Simulation summary

compound  space group  functional  result
rhombohedral Ca3VBr8  R-3m, no. 166  r2SCAN+U+rVV10  splitting between the top valence band and the next same-spin band 0.00 eV
cubic Be3Mn4Ge3O12S  P-43n, no. 218  r2SCAN+U  splitting between the top valence band and the next same-spin band 0.00 eV
tetragonal LaUO2Cl2  P4mm, no. 99  r2SCAN+U  splitting between the top valence band and the next same-spin band 0.22 eV
monoclinic CsCoRhSe3  P21/m, no. 11  r2SCAN+rVV10  splitting between the top valence band and the next same-spin band 0.12 eV
Rb3MnO3  P21/c  r2SCAN+U  splitting between the top valence band and the next same-spin band 0.00 eV
monoclinic CsFeH3CP2O10  P21/c, no. 14  r2SCAN+U+rVV10  splitting between the top valence band and the next same-spin band 0.00 eV
orthorhombic CsGdNiO3  Cmcm, no. 63  r2SCAN+U  splitting between the top valence band and the next same-spin band 0.00 eV
cubic BaPuF6  Fm-3m, no. 225  r2SCAN  splitting between the top valence band and the next same-spin band 0.55 eV
CdNpMoO6  P42nm  r2SCAN  splitting between the top valence band and the next same-spin band 0.00 eV
tetragonal LiBaNpF8  I-4, no. 82  r2SCAN  splitting between the top valence band and the next same-spin band 0.23 eV; energy spacing ΔE between the α- and β-spin valence-band tops 1.79 eV
Na3HfV2S6  C2/m  r2SCAN  splitting between the top valence band and the next same-spin band 0.03 eV
monoclinic Na2PbUTe4  P2/m, no. 10  r2SCAN+rVV10  splitting between the top valence band and the next same-spin band 0.15 eV
monoclinic LiCoPO4  C2/c, no. 15  r2SCAN+U  splitting between the top valence band and the next same-spin band 0.18 eV
Ba2CrMoO6  I4/mmm  r2SCAN+U  splitting between the top valence band and the next same-spin band 0.99 eV
Pb8Fe3F24  P-1  r2SCAN+U  splitting between the top valence band and the next same-spin band 2.41 eV; energy spacing ΔE between the α- and β-spin valence-band tops 1.81 eV
trigonal Cs3AgMn2Br8  P-3m1, no. 164  r2SCAN+U+rVV10  splitting between the top valence band and the next same-spin band 0.18 eV